Calculated properties

compound & space group & theory & remark & formation energy per atom [eV atom⁻¹] & observed \\
\hline
tetragonal AgAuLu & #107 & LDA & - & -0.6 & - \\
Ga2AlNP2 & P3m1 & BEEF-vdW & - & -0.3 & - \\
Cd6HgS7 & R3m & GGA-PBEsol & - & -0.6 & - \\
monoclinic Cd$_{2}$Be$_{2}$Se$_{3}$Te & #5 & PET-MAD-S 1.6+D3(BJ) (machine-learned potential) & - & -0.7 & - \\
rhombohedral Ni$_{3}$CoSrO$_{8}$ & #166 & HSE06 & - & -1.3 & - \\
orthorhombic CuPtBa$_{2}$ & #38 & HSE06 & - & -0.5 & - \\
hexagonal Cr$_{2}$N & - & HSE06 & doubtful: it includes the strain energy of another functional's geometry & 0.4 & formation enthalpy -30.5 kcal/mol (298 K) \\
trigonal In$_{6}$P$_{3}$AsSb$_{2}$ & #156 & r²SCAN & - & -0.3 & - \\
trigonal Cu$_{7}$Rh$_{2}$ & #162 & r²SCAN & - & 0.0 & - \\
monoclinic Ag$_{4}$Y$_{4}$Se$_{3}$STe$_{4}$ & #6 & SG4 & doubtful: it includes the strain energy of another functional's geometry & -1.0 & - \\
tetragonal Rh$_{2}$CoFe$_{5}$ & #131 & HSE06 & doubtful: it includes the strain energy of another functional's geometry & -0.4 & - \\
monoclinic Na$_{2}$Sb$_{2}$SeS$_{3}$ & #12 & r2SCAN+D3(BJ) & doubtful: it includes the strain energy of another functional's geometry & -0.8 & - \\
NbIr2Al & Fm-3m & RPA@PBEsol & doubtful: it includes the strain energy of another functional's geometry & -0.5 & - \\
triclinic Pb$_{4}$ZnS$_{4}$Se & #1 & HSE06 & - & -0.6 & - \\
tetragonal Sn$_{4}$Ag$_{3}$ZnBa$_{2}$ & #115 & WC & doubtful: it includes the strain energy of another functional's geometry & -0.4 & - \\
K2CeCu2S4 & C2/m & r²SCAN & - & -1.4 & - \\